Computed values

formula	theory	remark	base-10 logarithm of the desorption rate constant in s⁻¹ at 200 °C	base-10 logarithm of the desorption rate constant in s⁻¹ at 300 °C	base-10 logarithm of the desorption rate constant in s⁻¹ at 400 °C
MoOBr2 on the Mo/Si-terminated (110) surface of tetragonal MoSi2	detailed balance with unit sticking on RPBE//rev-vdW-DF2	the same calculation in rev-vdW-DF2 missed its lab check on binding energies	-11.2	-5.9	-2.2
adsorbed cyclo-CH2CH2CH2CH2CHCH on the (110) surface of molybdenum	detailed balance with unit sticking on optB88-vdW//rev-vdW-DF2	the same calculation in rev-vdW-DF2 missed its lab check on binding energies	0.0	3.1	5.2
CH3C(CH3)C(CH3)CH3 adsorbed on Ru(10-15)	detailed balance with unit sticking on optB88-vdW//rev-vdW-DF2	the same calculation in rev-vdW-DF2 missed its lab check on binding energies	-2.2	1.4	3.9